DFT results

Task: estimate the r2SCAN ΔSCF on r2SCAN+rVV10 geometries result for a C atom (bonded to 2 H, C and Al; C-C 1.54 Å, C-Al 2.01 Å) of intact adsorbed AlEt3 on amorphous HfO2 with a surface fluorine density of 6.7 nm⁻² (adsorbate coverage of 0.84 per nm²) (remark: not checked against measurements; one small patch, and a learned potential made the glass; the surface is metastable, as it has a lower form).
Answer: carbon 1s core-electron binding energy shift (ΔCEBE) from C bonded to 2 H, C and Al in an isolated Al(C₂H₅)₃ molecule -0.51 eV, initial-state effect on the C 1s BE shift, referenced to C with 2 H, C and Al neighbours in gas-phase triethylaluminium 0.82 eV and core-hole screening contribution to the C 1s BE shift, referenced to C bonded to 2 H, C and Al in gaseous Al(C2H5)3 -1.33 eV

Q: What does HSE06 ΔSCF on r2SCAN+rVV10 geometries give for a C atom (in C7H5O2Ru; bonded to H, 2 C and Ru; one of 5 alike) of the adsorbed product of the step O-H* + RuCpEt(CO)2 → O-Ru(C5H5)(CO)2* + C2H6 on α-cristobalite SiO2(101) surface with 4.9 single silanol groups per nm² (adsorbate coverage of 0.61 per nm²) (remark: not checked against measurements; the product may have lower forms)?
A: The core-level C 1s binding-energy shift (relative to C bonded to H, 2 C and Ru in gaseous RuCpEt(CO)2) is 0.64 eV.

Task: estimate the PBEsol ΔSCF on r2SCAN+rVV10 geometries result for a C atom (in a molecule with no bond to the surface; bonded to 3 C and Ru; one of 3 alike) of intact adsorbed (2,4-dimethylpentadienyl)(ethylcyclopentadienyl)ruthenium on a-Al2O3 (7.2 OH/nm²) (adsorbate coverage of 0.90 per nm²) (remark: not checked against measurements; one small patch, and a learned potential made the glass; the surface is metastable, as it has a lower form).
Answer: core-level C 1s binding-energy shift (relative to C bonded to 3 C and Ru in gaseous Ru(EtCp)(dmpd), a mean over 3 such atoms) -0.37 eV

Task: estimate the HSE06 ΔSCF on r2SCAN+rVV10 geometries result for a C atom (in C5H2F5O2; bonded to O and 2 C, and to N of the surface) of reacted hexafluoroacetylacetone (enol) (split into C5H2F5O2 (on Al and N) and F (on Al)) on bare AlN (10-10) substrate (adsorbate coverage of 1.08 per nm²) (remark: not checked against measurements; other products may be lower).
Answer: XPS chemical shift of C 1s referenced to C bound to O and 2 C in gaseous Hhfac, with bond lengths to heavy atoms of 1.31, 1.36 and 1.52 Å -1.36 eV

Q: What does PBEsol ΔSCF on r2SCAN+rVV10 geometries give for a C atom (in C11H13Hf; bonded to H, 2 C and Hf; one of 10 alike) of reacted HfCp2Me2 (split into C11H13FHf (with F from the slab, with no bond to the surface) and CH3 (on Si)) on β-Si3N4(0001):F,NH (6.0 and 6.0 nm⁻²) (adsorbate coverage of 0.67 per nm²) (remark: not checked against measurements; other products may be lower)?
A: The core-level C 1s binding-energy shift (relative to C bonded to H, 2 C and Hf in gaseous HfCp2Me2) is -0.18 eV.

Task: estimate the PBEsol ΔSCF on r2SCAN+rVV10 geometries result for a C atom (bonded to H, 2 C and Ru; one of 4 alike) of intact adsorbed (2,4-dimethylpentadienyl)(ethylcyclopentadienyl)ruthenium on Mo(110) (clean surface) (adsorbate coverage of 0.89 per nm²) (remark: not checked against measurements; partly dissociated, with a bond stretched by over 18%; a charge-transfer final state, so the main line may lie higher).
Answer: core-level C 1s binding-energy shift (relative to C bonded to H, 2 C and Ru in gaseous Ru(EtCp)(dmpd), a mean over 4 such atoms, after adding the adsorbate-free surface's work function) -0.53 eV

Q: What does PBEsol ΔSCF on HSE06 geometries give for a C atom (bonded to 4 Si at 1.86 to 2.00 Å; 2.8 Å from the defect's centre; 1.3 Å into the 4H-SiC from the interface at the Si face (0001) of 4H-SiC) at interstitial H (charge -1; 1.5 Å into the amorphous SiO2 from the interface at the Si face (0001) of 4H-SiC) in a stack of nitrided SiO2 film on the polar 4H-SiC surfaces (remark: atoms' shifts narrowly missed their lab check; one small model of the interface; includes a wider rearrangement of the stack; atoms move off their sites)?
A: The C 1s core-level shift relative to the same atom in the defect-free structure is 0.49 eV, the C 1s chemical shift due to initial-state effects, relative to the same atom in the defect-free system is 0.69 eV and the core-hole screening contribution to the C 1s shift with respect to the same atom in the absence of the defect is -0.20 eV.

Task: estimate the r2SCAN ΔSCF on r2SCAN+rVV10 geometries result for a C atom (in a molecule with no bond to the surface; bonded to 3 H and Si; C-Si 1.87 Å) of intact adsorbed SiMe3(OEt) on (2×2)-O/Ru(0001) (0.25 ML, hcp hollow) (adsorbate coverage of 0.99 per nm²) (remark: not checked against measurements).
Answer: core-level C 1s binding-energy shift (relative to C bonded to 3 H and Si in gaseous SiMe3(OEt), 1.86 Å from its heavy neighbour, after adding the adsorbate-free surface's work function) -0.77 eV, initial-state part of the C 1s shift (relative to C bonded to 3 H and Si in gaseous SiMe3(OEt), 1.86 Å from its heavy neighbour, after adding the adsorbate-free surface's work function) 1.71 eV and final-state (screening) part of the C 1s shift (relative to C bonded to 3 H and Si in gaseous SiMe3(OEt), 1.86 Å from its heavy neighbour, after adding the adsorbate-free surface's work function) -2.48 eV

Q: What does PBEsol ΔSCF on r2SCAN+rVV10 geometries give for a C atom (in C8H10O2Ru; bonded to O and Ru, and to 3 W of the surface; one of 2 alike) of the adsorbed product of the step Ru(dmbd)(CO)3 → Ru(dmbd)(CO)2* + CO* (dmbd = 2,3-dimethylbutadiene) on bare W(110) (coverage 0.88 per nm²) (remark: not checked against measurements; the product may have lower forms)?
A: The C 1s core-level shift (work function of the adsorbate-free surface added) with respect to C bound to O and Ru in gaseous Ru(dmbd)(CO)3 is -3.43 eV.

Q: What does r2SCAN ΔSCF on r2SCAN+rVV10 geometries give for a C atom (in CO; bonded to O, and to 3 Ir of the surface) of the adsorbed product of the step CCTBA → CO* + C11H10Co2O5* (CCTBA dissociates at its Co-C bond) on Ir(111) (clean surface) (adsorbate coverage of 0.98 per nm²) (remark: not checked against measurements; the product may have lower forms)?
A: The core-level C 1s binding-energy shift (relative to C bonded to O and Co in gaseous CCTBA, a mean over 6 such atoms, after adding the adsorbate-free surface's work function) is -2.22 eV, the initial-state part of the C 1s shift (relative to C bonded to O and Co in gaseous CCTBA, a mean over 6 such atoms, after adding the adsorbate-free surface's work function) is 0.58 eV and the final-state (screening) part of the C 1s shift (relative to C bonded to O and Co in gaseous CCTBA, a mean over 6 such atoms, after adding the adsorbate-free surface's work function) is -2.80 eV.

Task: estimate the PBEsol ΔSCF on r2SCAN+rVV10 geometries result for a C atom (in C2H6Ga; bonded to 3 H and Ga; one of 2 alike) of the adsorbed product of the step Si-H* + GaMe3 → Si-GaMe2* + CH4 on Si0.5Ge0.5(100)-(2×1), with one H on each dimer atom (coverage 0.82 per nm²) (remark: not checked against measurements; one random arrangement of the alloy; the product may have lower forms).
Answer: ΔEB(C 1s) relative to gas-phase TMGa (C bound to 3 H and Ga) -1.08 eV

Task: estimate the r2SCAN ΔSCF on r2SCAN+rVV10 geometries result for a C atom (in C5H7CuO2; bonded to 3 H and C; one of 2 alike) of the adsorbed product of the step Si-H* + Cu(acac)2 → Si-Cu(acac)* + Hacac on (2×1)-reconstructed Si(100) surface with each dimer atom capped by one H (adsorbate coverage of 0.85 per nm²) (remark: not checked against measurements; the product may have lower forms).
Answer: C 1s core-level shift with respect to C bound to 4 H atoms in gaseous CH4 -1.18 eV, C 1s initial-state shift vs. C bound to 4 H in CH4(g) 0.86 eV and screening term in ΔEB(C 1s) relative to C bound to 4 H in CH4(g) -2.04 eV

Q: What does RPBE ΔSCF on r2SCAN+rVV10 geometries give for a C atom (in C11H10Co2O5; bonded to H, C and 2 Co) of the adsorbed product of the step CCTBA → CO* + C11H10Co2O5* (CCTBA dissociates at its Co-C bond) on bare Cu(111) (coverage 1.14 per nm²) (remark: not checked against measurements; the product may have lower forms)?
A: The core-level C 1s binding-energy shift (relative to C bonded to H, C and 2 Co in gaseous CCTBA, after adding the adsorbate-free surface's work function) is -1.67 eV.

Q: What does PBEsol ΔSCF on r2SCAN+rVV10 geometries give for a C atom (in C2H6GaO; bonded to 3 H and C) of the adsorbed product of the step O-GaEt2* + H2O → O-GaEt(OH)* + C2H6 (earlier: GaEt3 binds at O-H and loses Et as C2H6) on hydroxylated rutile SnO2(110) with terminal OH groups at 4.7 per nm² and bridging OH groups at 4.7 per nm² (adsorbate coverage of 0.78 per nm²) (remark: not checked against measurements; the product may have lower forms)?
A: The C 1s core-level shift with respect to C bound to 3 H and one C in gas-phase triethylgallium is -0.60 eV.

Q: What does PBEsol ΔSCF on r2SCAN+rVV10 geometries give for a C atom (in C5H7O; bonded to 2 C, and to 3 Ti of the surface) of reacted acetylacetone (enol) (split into C5H7O (on Ti), O (on Ti) and H (on Ti)) on Ti(0001) (clean surface) (adsorbate coverage of 0.84 per nm²) (remark: not checked against measurements; other products may be lower)?
A: The core-level C 1s binding-energy shift (relative to C bonded to O and 2 C in gaseous Hacac, 1.25, 1.43 and 1.50 Å from its heavy neighbours, after adding the adsorbate-free surface's work function) is -4.53 eV.

Q: What does r2SCAN ΔSCF on r2SCAN+rVV10 geometries give for a C atom (in CH3O; bonded to 3 H and O) of the adsorbed product of the step OH* + MeOH → OMe* + H2O on hydroxylated wurtzite ZnO(0001), with 5.6 bridging OH per nm² (coverage 0.92 per nm²) (remark: not checked against measurements; the slab has an unscreened polarization field; the product may have lower forms)?
A: The C 1s BE shift referenced to C with 3 H and one O as bonded neighbours in methanol vapour is -2.68 eV, the initial-state part of the C 1s shift (relative to C bonded to 3 H and O in gaseous MeOH) is -0.89 eV and the final-state (screening) part of the C 1s shift (relative to C bonded to 3 H and O in gaseous MeOH) is -1.79 eV.

Q: What does r2SCAN ΔSCF on r2SCAN+rVV10 geometries give for a C atom (bonded to H and 2 C, and to Co of the surface; one of 2 alike) of intact adsorbed Mo(C6H6)2 on Co(0001) (clean surface) (adsorbate coverage of 1.19 per nm²) (remark: not checked against measurements; partly dissociated, with a bond stretched by over 18%)?
A: The core-level C 1s binding-energy shift (relative to C bonded to H, 2 C and Mo in gaseous Mo(C6H6)2, after adding the adsorbate-free surface's work function) is -1.21 eV, the initial-state part of the C 1s shift (relative to C bonded to H, 2 C and Mo in gaseous Mo(C6H6)2, after adding the adsorbate-free surface's work function) is 1.47 eV and the final-state (screening) part of the C 1s shift (relative to C bonded to H, 2 C and Mo in gaseous Mo(C6H6)2, after adding the adsorbate-free surface's work function) is -2.68 eV.

Q: What does r2SCAN ΔSCF give for the B_C–Mg_C pair in diamond (C) (charge -1, atom: C with 1 B at 1.52 Å, 3 C at 1.54 to 1.57 Å and 1 Mg at 2.40 Å, 1.5 Å from the defect) (remark: such values missed their lab check; one k-point can split like atoms by about 0.3 eV)?
A: The C 1s binding energy shift with respect to the pristine bulk is -0.96 eV, the C 1s initial-state CLS vs. defect-free bulk is -0.95 eV and the screening contribution to the C 1s binding-energy shift with respect to the pristine crystal is -0.01 eV.

Q: What does RPBE ΔSCF on r2SCAN+rVV10 geometries give for a C atom (bonded to O and S, and to N of the surface) of intact adsorbed COS on bare TiN (100) substrate (adsorbate coverage of 0.86 per nm²) (remark: not checked against measurements)?
A: The C 1s BE shift (adsorbate-free surface WF added, ref. C bound to O and S in COS gas) is -5.64 eV.